rhombohedral ordered Zn0.5Hg0.5Te [R3m, No. 160] (biaxially strained by +1% in the (0001) plane) was studied in PET-OMAD-S (machine-learned potential), where its lowest optical phonon frequency at Γ (imaginary shown as negative) equals 23.70 1/cm.

Within PET-OMat-S (machine-learned potential), ScLuTa2O8 [P2] (-1.5% uniaxial strain along [001]) is found to have a total energy per atom referenced to zero strain of 1.808 meV atom⁻¹ and a tension-positive uniaxial stress of -3.135 GPa.

Within LDA, anti-Ruddlesden-Popper Sr4P2O [I4/mmm] (+4.5% biaxial strain in the (001) plane) is found to have a computed band gap of 0.90 eV.

cubic PbCaFeBiO6 [F-43m, No. 216] was studied in r2SCAN, where its highest spin moment of any atom equals 4.048 μB.

Within MACE-MPA-0 (machine-learned potential), La2FeTiO6 [P4/mmm] (at 3 GPa) is found to have a mean atomic volume of 12.2 Å³ per atom.

monoclinic HfZr2SiO8 [Pm, No. 6] was studied in PBE, where its electron effective mass equals 0.71 m_e.

Within PBE0, Ge2AlTaO6 [P4/mmm] is found to have a computed band gap of 2.98 eV.

δ-HfN was studied in PBE, where its electronic DOS in a window of about ±0.2 eV centered on the Fermi energy equals 0.313 states/eV per atom and its Fermi-surface average of vF equals 10.65 10⁵ m/s.

Within PBEsol, monoclinic GaB4P5 [Cm, No. 8] (biaxially strained by -1.2% in the (001) plane) is found to have a lattice constant a of 10.87 Å, a unit-cell parameter b of 3.262 Å, a c of 8.164 Å, a crystal density of 3.493 g/cc, a mean nearest-neighbor separation of 1.987 Å and a smallest first-neighbour distance of phosphorus of 1.937 Å.

Within PBE+D3, cubic Se [Pm-3m, No. 221] (remark: doubtful) is found to have an energy relative to the C2/m phase of 0.17 meV atom⁻¹.

trigonal CuNiSe2 [P3m1, No. 156] was studied in LDA, where its electronic DOS in a window of about ±0.2 eV centered on the Fermi energy equals 0.982 states/eV per atom and its Fermi-surface average of vF equals 3.685 10⁵ m/s.

Within SevenNet-l3i5 (machine-learned potential), rhombohedral ordered Ga0.5Al0.5Sb [R3m, No. 160] (-1.5% strain applied along the [0001] axis) is found to have a total energy per atom referenced to zero strain of 1.134 meV atom⁻¹ and a tension-positive uniaxial stress of -0.801 GPa.